Calculations on monoclinic AlLuS3 [C2/m] with PBE yield a mean distance from the S site to its first shell of neighbours of 2.574 Å.